[r2SCAN+rVV10] one cesium atom on free-standing monolayer 1H-WS₂ with oxygen in place of one sulfur of the upper face, where it lands from below: Bader charge of Cs = 0.92 e, minimum Cs–S distance = 3.38 Å